DFT results

PBEsol ΔSCF on r2SCAN+rVV10 geometries run on low-cristobalite SiO₂ (101) facet terminated by single silanols at 4.9/nm², C atom (in C3H10NOSi; bonded to 3 H and Si) of the adsorbed product of the step O-SiMe2(NMe2)* + H2O → O-SiMe(NMe2)(OH)* + CH4 (earlier: SiMe2(NMe2)2 binds at O-H and loses NMe2 as HNMe2), coverage 0.61 per nm² (remark: its lab check passed, but had no case like this; the product may have lower forms) finished: BE(C 1s) relative to E_vac of the surface prior to adsorption (single-line experimental calibration) = 290.17 eV